First-principles data

With SevenNet-0+D3(BJ) (machine-learned potential), we obtain for InYN₂ (P2₁/m, No. 11) (biaxially strained by +3% in the (010) plane) a V/N of 14 Å^3/atom. Calculations on Ga₂LuYO₆ (I4̄2m, No. 121) (under an applied pressure of 5 GPa) with PET-MAD-S 1.6 (machine-learned potential) yield a V/N of 11 Å^3/atom.